Simulation summary

wurtzite AlN in P63mc, Ga on Al's site next to Zn on Al's site, charge +1, spin 1, about Cs symmetry, nucleus: N with 2 Al at 1.90 Å, 1 Ga at 1.98 Å and 1 Zn at 2.11 Å, 3.25 Å from the atom with the most spin by hybrid DFT (HSE06) → nitrogen-14 hyperfine interaction tensor eigenvalue closest to zero -4.44 MHz, principal component of A(¹⁴N) with the second-largest magnitude -5.78 MHz, ¹⁴N hyperfine A-tensor eigenvalue with the largest absolute value 34.1 MHz, core spin-polarisation contribution to the ¹⁴N Fermi contact term -13.7 MHz
second saddle point along the aqueous acid-hydrolysis pathway for In-As bond scission in In(OH)2(H2O)-AsH2 by H3O⁺ (InAs cluster model), 1 further explicit water, etchant at 1 mol/L, hydrolysis; at this point: In-As breaks by ωB97M-V/SMD//B3LYP-D4 → WBI(In–As_leaving) 0.13, central In atomic charge (IAO) 1.61 e, intrinsic atomic orbital (IAO) charge of the departing arsenic 0.15 e